1. C18H18CuN8O16 (space group P-1): r²SCAN+rVV10 average net Bader charge per Cu atom 1.30 e, average net Bader charge per C atom 0.44 e, average net Bader charge per O atom -0.67 e, average net Bader charge per N atom -0.06 e, average net Bader charge per H atom 0.10 e
2. C20H12Cl4N2O2 (space group P-1): r²SCAN+rVV10 number of 2p electrons per carbon atom in filled states 2.7, occupied C 2p band center relative to the valence band maximum -4.72 eV, number of 1s electrons per hydrogen atom in filled states 0.6, occupied H 1s band center relative to the valence band maximum -5.75 eV, number of 2p electrons per oxygen atom in filled states 4.7, occupied O 2p band center relative to the valence band maximum -5.00 eV
3. NiBi3 (space group Pnma): r²SCAN+rVV10 reflectivity (450 nm) 58 %, reflectivity (550 nm) 56 %, reflectivity (633 nm) 58 %, reflectivity (650 nm) 58 %
4. Ca3La2Ge4 (space group P2_1/c): DFT (r2SCAN) lanthanum electric field gradient (Vzz) 10.6 ×10²¹ V/m², η of the EFG at La 0.29, magnitude of the La quadrupole coupling constant 52.7 MHz, maximum lanthanum nuclear quadrupole resonance (NQR) frequency 11.2 MHz
5. Y6Si2BiSe3 (space group C2/m): r²SCAN+rVV10 average net Bader charge per Y atom 1.74 e, average net Bader charge per Si atom -2.13 e, average net Bader charge per Bi atom -1.68 e, average net Bader charge per Se atom -1.50 e
6. Rb3Pu3NbS8 (space group R-3m): hybrid DFT (HSE06) theoretical VBM–CBM gap 0.77 eV
7. BaCa8 (space group I4/mmm): DFT (r2SCAN) (remark: metallic, and in good metals electrons carry most of the heat) Pugh ratio (K/G) 1.90, longitudinal acoustic velocity 3.82 km s⁻¹, transverse speed of sound 2.12 km s⁻¹, mean sound velocity vm 2.36 km s⁻¹, T_Debye 197 K, κ_min 0.35 W/m-K
8. C12H7Cl4NO2S (space group P-1): r²SCAN+rVV10 shifted to the HSE06 gap direct-transition absorption onset at α = 1 × 10⁴ cm⁻¹ 4.10 eV, theoretical onset energy in excess of the band gap Eg 0.11 eV, direct-transition absorption onset at α = 10 × 10⁴ cm⁻¹ 4.69 eV, direct optical absorption coefficient α at λ = 589 nm 0.00 per μm, ideal PCE at 0.5 μm absorber thickness (direct transitions only) 0.0 %